We ran optB88-vdW//rev-vdW-DF2 on H abstraction from adsorbed SiH3OC(CH3)(CHC(CH3)(O)), giving SiH2OC(CH3)(CHC(CH3)(O))* + H*, on Ir(111) (remark: the same calculation in rev-vdW-DF2 missed its lab check; a lower, chelated state may have been missed; the barrier may be far too high, as the path may not begin at the reactant's lowest pose; it probably has a faster way to split; no saddle was found on the path; further bonds break past the saddle) and found that its barrier along the proposed path, relative to the adsorbed reactant is 0.56 eV.
We ran r2SCAN-D4//ωB97X-D3(BJ) on gaseous SnH2Me2 (name: dihydridodimethyltin) (remark: not checked against measurements) and found that its IE_v is 9.85 eV and its IP_ad is 8.96 eV.
When the gas-phase dissociative ionization e⁻ + TaEtCl2 → TaCl2⁺ + C2H5 + 2 e⁻ is calculated with CCSD(T)//ωB97X-D3(BJ) (remark: not checked against measurements; a ground state's spin is unsure), the thermochemical threshold at 0 K is 10.64 eV.
We ran RPBE//r2SCAN+rVV10 on the reaction SiH2(g) → SiH2* (addition to dangling bonds; the Si atom bridges the two sites) at the two atoms of one dimer (bare Si and bare Si) on 2×1 reconstruction of the clean Si(001) surface (2.36 nm² slab cell) (remark: not checked against measurements; a structure isn't fully relaxed) and found that its reaction energy relative to the separated reactants is -2.97 eV.
When the reaction Si-CH3 + H2 → Si-H + CH4 of one molecule with one Si-CH3 bond in hydrogenated amorphous silicon carbide (SiC:H) with 42% H (modelled as Si40C44H60) (at one 1.88 Å bond picked as typical, with the attacked Si bonded to 4 C, and the leaving C to 3 H and 1 Si at angles of 109°, 112° and 113° to the bond, in the product) is calculated with r2SCAN+rVV10 (remark: the glass is a bond-switching model), the Bader charge on the attacked Si atom is 2.70 e and the atoms-in-molecules (AIM) net charge of the molecule's attacking hydrogen is -0.67 e.
When an unsupported Ø 0.78 nm nanowire with [001] axial orientation, made of TiAl [P4/mmm] (indices of the four-atom cell, 12 atoms per repeat, as Al6Ti6) is calculated with r2SCAN (remark: this method missed its lab check on elements' work functions; magnetic here, unlike the bulk, perhaps spuriously; counted from a Fermi level inside its gap), the workfunction ϕ is 3.40 eV.
We ran r2SCAN+rVV10 on the reaction [C2H3O2]* + WF6 → F* + [C2H3O2]WF5* at a full inhibitor layer of acetic acid (bound by AcOH + OH* → C2H3O2* + H2O; 5.4 per nm²) on a-Al2O3 with a surface OH coverage of 7.2 per nm² (lateral cell area: 1.11 nm²) (remark: not checked against measurements; an unconfirmed saddle; one patch of a glass that a learned potential made; other bonds change too; the reference layer relaxed to a lower form; the slab has a lower form) and found that its transition-state energy relative to the separated reactants is 0.79 eV and its reaction barrier from the adsorbed state is 1.35 eV.
We ran ωB97M-V/SMD//B3LYP-D4 on the aqueous cleavage of the Hf-O bond of Hf(OH)3-OZr(OH)3 (a cluster model of doped or mixed HfO2) by water (hydrolytic cleavage in neat water with 3 additional explicit waters) (remark: this method missed its lab check; the metal has fewer neighbors than in many solids, so may react far more easily than its film; the metal may hold too few waters; ωB97M-V's barriers on metals are below measured ones; forms with a further bridge, which can be much lower, were left out) and found that its contribution of the gas-phase electronic energy to Δ‡G at T = 25 °C is 21.8 kJ mol⁻¹, its contribution of implicit solvation to the free energy of activation at 25 °C is 33.4 kJ mol⁻¹, its ZPE part of the Gibbs barrier (25 °C) is 1.5 kJ mol⁻¹, its thermal enthalpy contribution to ΔG‡ at 25 °C is -3.9 kJ mol⁻¹ and its −TΔS‡ at 25 °C is 7.0 kJ mol⁻¹.
When Sb substituting for Si at the Σ9 (221)[1-10] symmetric tilt grain boundary in fluorite CoSi2 (areal solute density 1/1.27 nm⁻²) is calculated with PBEsol (remark: not checked against measurements), the change in Griffith work of interfacial separation per solute atom (Rice-Wang, negative if embrittling), solute at the energetically preferred site on either fracture surface is -1.55 eV.
When the elementary step CHCHCH* → C2H2* + CH* on NiSi(111) with mixed Ni/Si termination is calculated with harmonic transition-state theory on optB88-vdW//rev-vdW-DF2 (remark: the same calculation in rev-vdW-DF2 missed its lab check on barriers; a much lower path may exist), the log10 k_fwd (s⁻¹) at 200 °C is -4.2, the log10 k_fwd (s⁻¹) at 300 °C is -1.2, the log10 k_fwd (s⁻¹) at 400 °C is 0.9 and the log10 of the reverse rate coefficient in s⁻¹ per surface site at 300 °C, for unit coverages of the reacting species is 0.7.
When gaseous Hf(NMe2)(OMe)⁺ (doublet, cation of: (dimethylamido)(methoxo)hafnium) is calculated with ωB97X-D3(BJ), the zero-point energy is 3.396 eV.
We ran r2SCAN+rVV10 on the clean m-ZrO2(-111) surface with an adsorbed Ru_4 cluster (lowest-energy 3D or upright configuration) and found that its shortest Ru-Ru internuclear distance in the cluster is 2.28 Å, its nearest-neighbor distance to a surface O atom is 2.07 Å, its total Bader charge of the cluster is 0.31 e, its net Hirshfeld spin moment of the cluster is 3.8 Bohr magnetons and its cluster adhesion energy referenced to the unrelaxed gas-phase cluster in its supported shape (positive means bound) is 6.18 eV.
When gaseous CH2Cl (name: chloromethyl radical) is calculated with binary-encounter-Bethe (BEB) theory on Hartree-Fock orbitals with an ωB97M-V threshold (remark: not checked against measurements), the electron energy at the ionization cross section maximum is 72 eV.
When perovskite BaTiO3 with 4 Sn for Ti in 8 formula units (one quasi-random cell, stress-free, space group Cc, pseudocubic axes a ≤ b ≤ c, single domain at 0 K and fixed strain) is calculated with PBEsol (remark: the same calculation in r2SCAN+rVV10 missed its lab check; the cell is polar, so this may be a frozen ferroelectric's response), the static relative permittivity ε_r (lowest principal value) is 29.6, the intermediate principal static relative permittivity is 30.8 and the maximum principal static relative permittivity is 33.3.
We ran r2SCAN+rVV10 on pseudomorphic Ti on Pd(111) (remark: this method missed its lab check on wetting; the slab's magnetism may be an artefact) and found that its layer 3 addition energy per atom, relative to the equilibrium bulk metal is 0.19 eV.
We ran HSE06-D3//r2SCAN+rVV10 on HfCp2Cl2 adsorbed on hydroxylated monoclinic HfO2(-111), with 2.3 terminal OH and 2.3 bridging OH per nm² (coverage 0.76 per nm², intact) (remark: not checked against measurements) and found that its E_ads (negative for stable adsorption) is -1.96 eV.
We ran HSE06 + Boltzmann transport with a constant mean free path on Li2PdIn [F-43m] (cell and coordinates from the r²SCAN meta-GGA) (remark: not checked against measurements) and found that its relative resistivity change in a transverse magnetic field (orbital effect, averaged over three axes, B times mean free path of 100 T nm) is 0.44 %, its relative resistivity change in a transverse magnetic field (orbital effect, averaged over three axes, B times mean free path of 1000 T nm) is 18 %, its longitudinal orbital magnetoresistance Δρ/ρ at Bℓ = 100 T nm, averaged over three axes is 0.17 % and its longitudinal orbital magnetoresistance Δρ/ρ at Bℓ = 1000 T nm, averaged over three axes is 6.1 %.
We ran a collision-limit estimate on ωB97M-V//PBE0-D3(BJ) with Lindemann falloff on the gas-phase reaction HfI4 → HfI3 + I (remark: not checked against measurements) and found that its log10(k_max / s⁻¹) at 300 °C in 100 Pa N2, with k_max an upper bound on the rate constant is -14.1.
We ran ωB97M-V/C-PCM//B3LYP-D4 on the aqueous cleavage of the Nb-O bond of NbO(OH)2-ONbO(OH)2 (a cluster model of Nb2O5) by H3PO4 (3 further explicit waters, etchant at 1 mol/L, a path on which the metal first binds the new group) (remark: this method missed its lab check; includes the metal's uptake of water; the metal may hold too few waters; forms with a further bridge, which can be much lower, were left out) and found that its Gibbs free energy of association of the separated reactants into the reactant complex at 25 °C is 11.2 kJ mol⁻¹, its Gibbs free energy of the first transition state (Nb-O bond formation) relative to the separated reactants at 25 °C is 5.1 kJ mol⁻¹, its free energy of intermediate 1 (bond not yet cleaved, new ligand other than water bound to the metal) at 25 °C with respect to the separated reactants is -3.6 kJ mol⁻¹, its Gibbs free energy of the second intermediate (bond intact, new non-water ligand on the metal) relative to the separated reactants at 25 °C is -62.1 kJ mol⁻¹, its TS3 Gibbs energy vs. free reactants (2 H transfers, 25 °C) is -30.5 kJ mol⁻¹ and its Gibbs free energy at 25 °C of the 3rd intermediate (bond uncleaved, newly coordinated non-aqua ligand on the metal) minus that of the isolated reactants is -31.1 kJ mol⁻¹.
When the reaction Mo(CO)6 → Mo(CO)5* + CO* at a full inhibitor layer of 1,2,4-triazole (bound by triazole → C2H3N3*; 2.6 per nm²) on clean Mo(110) surface (lateral cell area: 1.54 nm²) is calculated with optB88-vdW//r2SCAN+rVV10 (remark: not checked against measurements; the inhibitors move aside, over an unknown barrier; the top may be a constrained point on the way into the layer), the transition-state energy relative to the separated reactants is -0.38 eV and the change in transition-state energy due to the inhibitor (inhibited − uninhibited, most favorable site on each) is 3.94 eV.
When the reaction SiH3(NSi2H6) → Si3NH7* + H* + H* (in which further bonds part too) on clean W(110) surface (A = 1.13 nm², P = 10 Pa) is calculated with transition-state theory on r2SCAN+rVV10 (remark: this method missed its lab check on sticking probabilities; assumes that the H is carried off; no saddle was found; other bonds change too; the path is probably at a poor site; with estimated vibrations), the lg(r_net / s⁻¹) per site, competing pathways excluded, T = 150 °C is -4.7, the lg(r_net / s⁻¹) per site, competing pathways excluded, T = 250 °C is -1.3, the lg(r_net / s⁻¹) per site, competing pathways excluded, T = 350 °C is 1.1 and the lg(r_net / s⁻¹) per site, competing pathways excluded, T = 450 °C is 2.7.
We ran optB88-vdW//r2SCAN+rVV10 on tetraisopropoxohafnium adsorbed on OH-terminated a-WO3 (4.1 OH/nm²) as a model for tungsten native oxide (lateral cell area: 1.46 nm²) (remark: not checked against measurements; one patch of a glass that a learned potential made) and found that its molecular adsorption energy (negative if bound) is -2.53 eV.
We ran a collision-limit estimate on ωB97M(2)//PBE0-D3(BJ) with Lindemann falloff on the gas-phase reaction Ta(CH3O)5 → TaO(CH3O)4 + CH3 (remark: not checked against measurements) and found that its log10(k_max / s⁻¹) at 300 °C in 100 Pa N2, with k_max an upper bound on the rate constant is -15.2.
We ran r2SCAN on N-site Bi at the (11-20) prism-plane stacking fault in AlN [P6_3mc] (R = 1/2[1-101], q = 0) (remark: not checked against measurements) and found that its ΔE_seg (site adjacent to the fault plane, nearest position, negative = segregation favored) is -1.714 eV.